With r2SCAN, we obtain for TiTaSb in I4/mmm an electronic DOS in a window of about ±0.4 eV centered on the Fermi energy of 0.593 states/eV per atom.